DFT results

When a Ga atom (with a share of the trapped electrons; neighbours O at 1.84, 1.86 and 1.92 Å; nearest metal Ga at 2.42 Å; 2.21 Å from the defect) at an O vacancy (charge 0; the missing O was bonded to 3 Ga; nearest metals Ga at 1.7 Å, Ga at 2.2 Å, Ga at 2.2 Å, Ga at 3.4 Å and Ga at 3.5 Å) in amorphous ternary oxide containing indium and gallium in a mole ratio of 1 to 5 is calculated with LAK on r²SCAN geometries (remark: such values missed their lab check; a learned potential made the glass; includes a lasting rearrangement of the glass), the quadrupole coupling C_Q of ⁷¹Ga is -27.8 MHz and the field-gradient asymmetry η is 0.41.
When a Ga atom (bonded to 4 O and 1 H; to 5 O without the defect; 2.00 Å from the defect) at an O vacancy holding one H (charge -1; as H on metal; the missing O was bonded to 3 Ga; nearest metals Ga at 1.6 Å, Ga at 2.1 Å, Ga at 2.9 Å, In at 3.1 Å and In at 3.4 Å) in amorphous ternary oxide containing indium and gallium in a mole ratio of 1 to 2 is calculated with LAK on r²SCAN geometries (remark: such values missed their lab check; a learned potential made the glass; metals trap two of the electrons, and in HSE06 such forms are almost never as stable as charge +1; includes a lasting rearrangement of the glass), the quadrupole coupling C_Q of ⁷¹Ga is -14.2 MHz.
We ran r²SCAN on a Ga atom (bonded to 4 O; 2.54 Å from the defect) at an O vacancy holding two H (charge +2; as one H on metal and a hydroxyl; the missing O was bonded to 3 Ga; nearest metals Ga at 1.5 Å, Zn at 2.9 Å, Ga at 3.0 Å, Ga at 3.0 Å and Ga at 3.0 Å) in amorphous phase of In-Ga-Zn-O with 1:4:1 cation stoichiometry (remark: such values missed their lab check; a learned potential made the glass; includes a lasting rearrangement of the glass) and found that its quadrupole coupling C_Q of ⁷¹Ga is 33.0 MHz and its field-gradient asymmetry η is 0.79.
When a Ga atom (bonded to 4 O; 3.22 Å from the defect) at interstitial H (charge -1; as H on metal; nearest metals Ga at 1.6 Å, Ga at 2.3 Å, Ga at 3.0 Å, Ga at 3.1 Å and Ga at 3.2 Å) in Ga2O3 in the amorphous phase is calculated with r²SCAN (remark: such values missed their lab check; a learned potential made the glass; usually not the lowest form at this charge), the quadrupole coupling C_Q of ⁷¹Ga is -18.0 MHz and the field-gradient asymmetry η is 0.51.